PBEsol run on W in Im3̄m, (111) biaxial tension, equal in-plane strains, zero out-of-plane normal stress (remark: past the first instability in r2SCAN) finished: average biaxial true stress at 24% equibiaxial strain = 50.6 GPa